MnTe2 [Pa-3], (001) surface, 6.7 Å film by DFT-PBE => surface energy 0.24 J/m²
rock-salt hafnium(IV) carbide(001) surface [Fm$\bar{3}$m], d$_{slab}$ = 20.7 Å by DFT (LDA) (remark: doubtful: it includes the strain energy of another functional's geometry) => surface energy 2.13 J/m²; vs experiment: HfC (phase not stated): mean surface energy = 1.825 J/m² (1773 K, multiphase equilibrium)
PtCrTe$_4$(10$\bar{1}$0) surface [P$\bar{3}$m1], d$_{slab}$ = 10.3 Å by DFT-PBEsol => surface energy 0.78 J/m²
MnFeB8 [P2/m], (110) surface, 5.0 Å film by DFT (LDA) (remark: doubtful: it includes the strain energy of another functional's geometry) => surface energy 2.16 J/m²
quartz-type germanium(IV) oxide(0001) surface, d$_{slab}$ = 9.6 Å by DFT-PBE => surface energy 0.50 J/m²
copper monoxide(101) surface [P4$_2$/mmc], d$_{slab}$ = 5.1 Å by DFT-PBE => surface energy 0.50 J/m²
MgCaC$_4$(010) surface [Cm], d$_{slab}$ = 3.7 Å by PET-OMAD-S (machine-learned potential) => surface energy 0.29 J/m²
ordered Hf$_{0.5}$Zr$_{0.5}$Se$_2$(11$\bar{2}$0) surface [R$\bar{3}$m], d$_{slab}$ = 7.4 Å by DFT-PBEsol => surface energy 0.45 J/m²